Calculations on ordered CsBr0.5Cl0.5 (space group P4/mmm, tetragonal) with MACE-MPA-0+D3(BJ) (machine-learned potential) yield an energy of mixing from CsBr and CsCl in the Pm-3m structure of 7.739 meV/atom.